crystal; space group; system; theory; remark; result
ordered CdSe₀.₆Te₀.₄; Imm2; (010) plane strained biaxially by +1.6%; HSE06; -; "lattice parameter along the a axis 4.536 angstrom; b 22.01 angstrom; unit cell dimension c 6.403 angstrom; density 5.477 g/cm3; average nearest-neighbor distance 2.710 angstrom; minimum first-shell coordination distance d_min of Cd 2.676 angstrom"
TaV3Ga2C2; P3m1; -; MACE-MPA-0 (machine-learned potential); -; ΔHf -0.54 eV atom⁻¹
NaRhF6; R-3; -0.8% biaxial strain in the (0001) plane; r2SCAN+D3(BJ); -; volume 13.5 Å3/atom
intermetallic ZrRhPdCu; Pmmm; -; r²SCAN; without LO-TO splitting; highest-frequency Γ mode without LO–TO splitting 216 cm^-1
zirconium gallium iron nitride (Zr₆Ga₂FeN₃); C2/m; -; r²SCAN; -; lowest zone-center optical phonon frequency (negative if imaginary) 69.09 cm^-1
Zn3Si2GeP6; C2; -; LDA; -; effective mass of electrons 0.20 m_0
CsCaBN₂; I4̄m2; -; PET-MAD-S 1.6 (machine-learned potential); without LO-TO splitting; highest-frequency Γ mode without LO–TO splitting 1632 cm^-1
cobalt aluminum silicide (Co₂AlSi₂); P3̄m1; (0001) plane strained biaxially by +2%; PET-OMat-S (machine-learned potential); -; volume 12.8 Å3/atom